Simulation summary

ilmenite-type NaNbO3 (R-3), (0001) in-plane biaxial strain of -2%; PBEsol+DMFT; largest screened d-shell local moment in the paramagnetic phase: 0.018 Bohr magnetons; maximum short-time (τ = 0) d-shell moment: 1.365 Bohr magnetons
YScIn2N4 (P4mm), (001) in-plane biaxial strain of -1%; MS2; theoretical smallest valence-to-conduction band gap at the same k-point: 0.949 eV